Calculated properties

formula & case & theory & remark & result \\
\hline
anatase TiO$_{2}$ with 1 Ti replaced by Si in a supercell of 16 formula units & stress-free, space group P-4m2, the ideal anatase cell's axes a ≤ b, single domain at 0 K and fixed strain & DFT-PBEsol & the same calculation in r2SCAN+rVV10 missed its lab check & ⟨ε$_{s}$⟩ 44.8; static dielectric constant ε$_{0}$ in the a direction 53.7; static dielectric constant along b 53.7; c-axis static dielectric constant 27.2 \\
Cr-doped monoclinic ZrO$_{2}$ (P21/c) with Cr on 6.25% of cation sites and charge-compensating vacancies on 1.56% of O sites & zero stress, one Zr$_{30}$Cr$_{2}$O$_{63}$ special quasirandom structure (SQS) & DFT (LDA) & - & average clamped static dielectric constant 19.2; ε$_{min}$^S (static, smallest principal value) 16.2; intermediate principal static dielectric constant (strain-clamped) 19.8; greatest principal value of the static relative permittivity tensor at zero strain change 21.7 \\
rutile TiO$_{2}$ & single-domain P42/mnm phase at 0 K, (001) thin film with -3% in-plane biaxial strain, axes as in undistorted rutile, a ≤ b, strain held fixed & DFT (LDA) & the same calculation in r2SCAN+rVV10 missed its lab check; undoped rutile TiO2 comes out much too soft & ⟨ε$_{s}$⟩ 162; out-of-plane static dielectric constant 202; static dielectric constant ε$_{0}$ in the a direction 143; static dielectric constant along b 143; c-axis static dielectric constant 202 \\
polar orthorhombic (Pca21) HfO2 with Y on 3.12% of the cation sites, Gd on 3.12% of the cation sites and compensating vacancies on 1.56% of the O sites & stress-free, one quasi-random Hf30YGdO63 cell & r²SCAN+rVV10 & - & average clamped static dielectric constant 21.1; static dielectric constant along the long a axis at fixed strain 18.8; clamped static relative permittivity along b 22.4; static relative permittivity ε$_{r}$ along the polar c-axis at constant strain 22.2 \\